First-principles data

tetragonal MgAg7In2Sn2 [I4/mmm] was studied in DFT-r2SCAN, where its electrons per atom (filled shells, Sn 5s) equals 1.6, its band centre from the Fermi level (filled shells, Sn 5s) equals -6.86 eV, its electrons per atom (filled shells, Sn 5p) equals 2.6 and its band centre from the Fermi level (filled shells, Sn 5p) equals -3.01 eV. tetragonal ErCo2Ge2 [I4/mmm] was studied in DFT-r2SCAN, where its electrons per atom (filled shells, Er 5d) equals 2.2, its band centre from the Fermi level (filled shells, Er 5d) equals -2.97 eV, its electrons per atom (filled shells, Co 3d) equals 8.0, its band centre from the Fermi level (filled shells, Co 3d) equals -1.93 eV, its electrons per atom (filled shells, Ge 4s) equals 1.3 and its band centre from the Fermi level (filled shells, Ge 4s) equals -9.51 eV. Within DFT-r2SCAN, orthorhombic Y3NbO7 [C2221] is found to have an electrons per atom (filled shells, Y 4d) of 1.1, a band centre from the valence band top (filled shells, Y 4d) of -2.42 eV, an electrons per atom (filled shells, Nb 4d) of 2.5, a band centre from the valence band top (filled shells, Nb 4d) of -3.99 eV, an electrons per atom (filled shells, O 2p) of 4.9 and a band centre from the valence band top (filled shells, O 2p) of -2.04 eV. orthorhombic CaSc2SiN4 [Cmcm] was studied in DFT-r2SCAN, where its electrons per atom (filled shells, Sc 3d) equals 1.4, its band centre from the valence band top (filled shells, Sc 3d) equals -2.36 eV, its electrons per atom (filled shells, Si 3p) equals 1.1, its band centre from the valence band top (filled shells, Si 3p) equals -4.79 eV, its electrons per atom (filled shells, N 2p) equals 4.4 and its band centre from the valence band top (filled shells, N 2p) equals -2.56 eV.